Computed values

Formula, Space group, Case, Theory, Remark, Result
wurtzite ZnO, P63mc, "Cu on Zn's site next to F on O's site, charge +1, spin 1/2, about Cs symmetry, nucleus: Zn with 4 O at 1.96 to 1.97 Å, 3.32 Å from the atom with the most spin, mean of 2 alike", DFT-HSE06, -, eQV_zz/h (⁶⁷Zn) 3.41 MHz; electric field gradient asymmetry parameter 0.77; spin density integrated over the atom's Voronoi cell 0.000 electrons; N_d↑ − N_d↓ in the atom's PAW sphere 0.001 electrons
InGaZnO4, P2/m, "vacancy of In, Ga and Zn ordered in rows, charge 0, spin 1/2, on the In site with 6 O at a mean 2.19 Å, about C1 symmetry, nucleus: Zn with 5 O at 1.92 to 2.22 Å, 2.99 Å from the atom with the most spin", DFT-HSE06, the state is in doubt, eQV_zz/h (⁶⁷Zn) 23.5 MHz; electric field gradient asymmetry parameter 0.19; spin density integrated over the atom's Voronoi cell 0.001 electrons; net s-electron spin within the atom's projector augmented-wave sphere -0.001 electrons; p-orbital spin population in the atom's PAW sphere -0.001 electrons; N_d↑ − N_d↓ in the atom's PAW sphere 0.003 electrons